Formula, Case, Theory, Remark, Isotropic ²⁹Si hyperfine parameter A_iso [MHz], Anisotropic part b of the silicon-29 hyperfine interaction (where A∥ = a + 2b) [MHz]
diamond cubic Si, "Zn-C pair (Zn_Si–C_i), charge -1, spin 1/2, about C2v symmetry, nucleus: Si with 1 C at 1.80 Å and 3 Si at 2.33 to 2.46 Å, 1.8 Å from the atom with the most spin, mean of 2 alike", r2SCAN on HSE06 geometries, "a lower, rearranged state exists; the isotropic part lacks core polarization", 32.8, -0.76